Calculated properties

PET-MAD-S 1.6 (machine-learned potential) gives O10Sb2TaV (space group Cm, no. 8) (remark: doubtful: the cell and its end members may not have kept one structure) a ΔH_mix relative to TaSbO5 (Pm) and VSbO5 (Pm) of -1.046 meV/atom.